Calculations on hexagonal Sc2O2S(0001) on top of β-TeO3(0001) with r2SCAN+rVV10 yield a work of separation of 2.02 J/m², a shortest distance across of 1.95 Å and an interface dipole of -3.24 eV.
With r2SCAN+rVV10, we obtain for trigonal PtSe2(0001) on top of monoclinic PbTi3O7(001) (remark: this method failed a lab check: work of separation) a work of separation of 0.55 J/m².
With r2SCAN+rVV10, we obtain for fcc Co(111) on top of cubic LaTe(100) a work of separation of 2.05 J/m², a shortest distance across of 2.57 Å and a contact potential of 2.19 eV.
With r2SCAN+rVV10, we obtain for orthorhombic Bi2MoO6(110) on top of tetragonal KN3(112) a work of separation of 0.53 J/m², a shortest distance across of 2.37 Å and an interface dipole of 0.64 eV.
Calculations on C2/m Hf2Te(100) on Imm2 Cu2SnTe3(121) with r2SCAN+rVV10 yield a work of separation of 1.33 J/m², a shortest distance across of 2.82 Å and a contact potential of -0.80 eV.
Calculations on Pt(001) on Pt2Si(112) with r2SCAN+rVV10 yield a work of separation of 3.84 J/m², a work of adhesion (at most twice the metal's surface energy) of 3.84 J/m², a contact angle of 58 degrees and a spacing of 1.94 Å.
With r2SCAN+rVV10, we obtain for cubic CdF2(111) on top of cubic Cs2TeBr6(111) a work of separation of 0.41 J/m², a shortest distance across of 3.05 Å and an interface dipole of 1.01 eV.
With r2SCAN+rVV10, we obtain for F-43m ZnTe(110) on Pbam Pb3O4(100) a work of separation of 0.29 J/m², a shortest distance across of 2.02 Å and an interface dipole of 0.43 eV.
Calculations on P42/mnm CrO2(110) on Fm-3m PbS(100) with r2SCAN+rVV10 (remark: this method failed a lab check: work of separation) yield a work of separation of 0.65 J/m².
With r2SCAN+rVV10, we obtain for rhombohedral AlF3(01-12) on top of rutile-type CoF2(100) a work of separation of 1.33 J/m², a shortest distance across of 1.82 Å and an interface dipole of 2.01 eV.
With r2SCAN+rVV10, we obtain for orthorhombic Pd3Te2(010) on top of cubic BaSnO3(110) (remark: this method failed a lab check: work of separation) a work of separation of 0.97 J/m².
With r2SCAN+rVV10, we obtain for I4/mcm W5Si3(100) on Pbca HfO2(001) (remark: this method failed a lab check: work of separation) a work of separation of 1.59 J/m².
With r2SCAN+rVV10, we obtain for Pm-3m HfIr3(100) on C2/m Ni3Sn4(001) a work of separation of 4.67 J/m², a shortest distance across of 2.61 Å and a contact potential of 0.74 eV.
Calculations on P42/nmc ZrO2(001) on Pna21 ZnSiN2(010) with r2SCAN+rVV10 yield a work of separation of 3.22 J/m², a shortest distance across of 1.65 Å and an interface dipole of -0.05 eV.
Calculations on Sc(0001) on LaPO4(010) with r2SCAN+rVV10 (remark: this method failed its lab check) yield a work of separation of 1.04 J/m², a work of adhesion (at most twice the metal's surface energy) of 1.04 J/m² and a contact angle of 108 degrees.
With r2SCAN+rVV10, we obtain for bcc Cr(100) on top of face-centered cubic Al(100) a work of separation of 3.35 J/m², a shortest distance across of 2.51 Å and a contact potential of -0.53 eV.
With r2SCAN+rVV10, we obtain for In(101) on LaScO3(100) (remark: this method failed a lab check: a work of adhesion's change between two substrates) a work of separation of 0.83 J/m², a work of adhesion (at most twice the metal's surface energy) of 0.83 J/m² and a contact angle of 52 degrees.
With r2SCAN+rVV10, we obtain for orthorhombic Cs2Se3(110) on top of rhombohedral Sb2TeSe2(0001) a work of separation of 0.24 J/m² and a shortest distance across of 3.32 Å.
With r2SCAN+rVV10, we obtain for hexagonal Ru(0001) on top of cubic ZrMo2(111) a work of separation of 5.54 J/m², a shortest distance across of 2.64 Å and a contact potential of 0.43 eV.
With r2SCAN+rVV10, we obtain for F-43m TiNiSn(100) on C2/m Al2O3(100) a work of separation of 0.78 J/m², a shortest distance across of 1.97 Å and an interface dipole of 0.51 eV.
Calculations on Rh(001) on BeAl2O4(100) with r2SCAN+rVV10 (remark: this method failed a lab check: a work of adhesion's change between two substrates) yield a work of separation of 2.06 J/m², a work of adhesion (at most twice the metal's surface energy) of 2.06 J/m² and a contact angle of 109 degrees.
With r2SCAN+rVV10, we obtain for Ag(001) on RuO2(100) (rutile structure) a work of separation of 1.19 J/m², a work of adhesion (at most twice the metal's surface energy) of 1.19 J/m², a contact angle of 94 degrees and a spacing of 1.82 Å.
Calculations on orthorhombic CaAg(010) on top of monoclinic As2Se3(010) with r2SCAN+rVV10 (remark: this method failed a lab check: work of separation) yield a work of separation of 1.48 J/m².
With r2SCAN+rVV10, we obtain for rhombohedral RbSmS2(10-14) on top of tetragonal Si3Ge(210) [diamond structure (310)] a work of separation of 0.64 J/m², a shortest distance across of 2.24 Å and an interface dipole of -1.33 eV.